Computed values

We ran DFT (LDA) on ScGaAl3As5 (space group Imm2, #44) and found that its calculated smallest direct gap is 1.129 eV.

When Al6PAs5 (space group P-4m2) is calculated with DFT-PBEsol, the calculated smallest direct gap is 1.311 eV.